Simulation summary

1. cesium magnesium hydride Cs2MgH4 in I4/mmm, #139: DFT-r2SCAN (remark: without LO-TO splitting) highest zone-center phonon frequency 1051 cm-1
2. ZnTi3C2 MAX phase: PET-MAD-S 1.6 (machine-learned potential) formation energy -0.83 eV/atom
3. SnZn2Te2Se2 in P2, #3, external pressure of 2 GPa: DFT-r2SCAN longest distance from Se to its first shell of neighbours 2.572 Å, change in volume -4.622 %
4. copper tantalum antimonide CuTa2Sb3 in P-4m2, #115: PET-OMat-S (machine-learned potential) volume 20.1 Å³/atom
5. Al2ZrSr2BaO9 in P-3m1, #164, ε_biax = -1% in the (0001) plane: PET-OMat-S (machine-learned potential) volume 12.5 Å³/atom
6. NaCsSeF6 in P312, #149, (0001) plane strained biaxially by +2%, remaining dimensions unchanged: DFT-r2SCAN energy relative to the unstrained cell 2.576 meV/atom, mean in-plane stress, positive in tension 0.974 GPa
7. vanadium silicide VSi in P213, #198: PET-MAD-S 1.6 (machine-learned potential) volume 13.0 Å³/atom
8. La2Ge2S3OCl2 in Pm, #6: DFT-PBEsol formation energy -1.64 eV/atom
9. intermetallic Zn5Ag3Al4 in Cm, #8: DFT-PBEsol calculated band gap 0.00 eV
10. double perovskite TaLa2NaO6, ε_biax = -2.4% in the (010) plane: DFT-r2SCAN calculated band gap 4.48 eV
11. intermetallic Ti2MoNi in P4/mmm, #123: PET-OMat-S (machine-learned potential) volume 14.7 Å³/atom
12. copper cadmium gallium sulfide CuCdGaS3 in Cm, #8, ε_biax = -3% in the (001) plane: PBE0 calculated band gap 2.17 eV
13. CaSnCl4 in C2/m: rVV10 volume 28.7 Å³/atom
14. Y3Zn2Al in P4/mmm: DFT-r2SCAN lowest optical phonon at the zone centre (negative if imaginary) 90.10 cm⁻¹
15. K2ThSnS4 in P2/m: r²SCAN+SOC mean electron effective mass 0.92 m_e
16. Ga5P2Sb3 in R3m, #160: PET-MAD-S 1.6 (machine-learned potential) elastic constant C44 31.96 GPa, Poisson's ratio (Hill average) 0.248, Vickers hardness (empirical estimate) 5.258 GPa, longitudinal speed of sound in a polycrystal 4.522 km/s, transverse speed of sound in a polycrystal 2.617 km/s, elastic Debye temperature 294.4 K
17. intermetallic HfPdAgAl in F-43m, #216: DFT (LDA) lowest optical phonon at the zone centre (negative if imaginary) 107.5 cm⁻¹
18. 2H-YCuO2 in P63/mmc, -0.5% biaxial strain in the (0001) plane: DFT-r2SCAN strain normal to the (0001) plane 0.324 %
19. intermetallic Y3ScCu4 in P4/mmm, #123: r²SCAN+SOC formation energy -0.25 eV/atom
20. sodium lithium bismuth chloride NaLi2BiCl6 in R3, #146, at the lattice parameters of NaLi2BiBr6: DFT-HSE06 calculated band gap 5.00 eV
21. TiBaP2O8 in P-3m1, #164: DFT (LDA) mean electron effective mass 1.04 m_e
22. mercury gallium selenide HgGaSe2 in R-3m, #166: MS2 (remark: doubtful: it includes the strain energy of another functional's geometry) formation energy -0.30 eV/atom
23. NiAs-type ScTe in P63/mmc, -1% uniaxial strain along [1-100]: DFT-HSE06 density of states within about 0.2 eV of the Fermi level 0.518 states/eV per atom, mean Fermi velocity 4.737 10⁵ m/s, energy relative to the unstrained cell 0.670 meV/atom, uniaxial stress, positive in tension -0.715 GPa
24. Pb2O3 in P21/c, at 4 GPa: DFT-r2SCAN longest distance from Pb to its first shell of neighbours 2.942 Å, change in volume -4.357 %
25. rubidium vanadium telluride RbVTe3 in C2221, #20: vdW-DF-cx density of states within about 0.2 eV of the Fermi level 0.273 states/eV per atom
26. RuIn3 in P42/mnm, +2.4% biaxial strain in the (110) plane: DFT-PBEsol (remark: doubtful: the gap is so narrow that the bands may be crossed or inverted) calculated band gap 0.11 eV
27. Mg5Be3S6Se2 in P3m1, #156: MACE-MPA-0 (machine-learned potential) bulk modulus 61 GPa
28. LaTeF in P-6m2, #187: r²SCAN0 calculated band gap 2.32 eV
29. lanthanum yttrium vanadium oxide LaYV2O8 in I-4, #82: rSCAN (remark: doubtful: it includes the strain energy of another functional's geometry) formation energy -3.24 eV/atom
30. Pd8TeS in P-4, #81: DFT-r2SCAN formation energy -0.22 eV/atom
31. titanium oxide TiO2 in Pna21, #33, under uniaxial strain of +2% in the [010] direction: LDA+U calculated band gap 3.64 eV; vs expt.: unstrained TiO2 (phase not stated): band gap 3.0 eV (298 K)
32. niobium oxide NbO in P4/nmm, #129: DFT-PBEsol (remark: without LO-TO splitting) highest zone-center phonon frequency 506 cm-1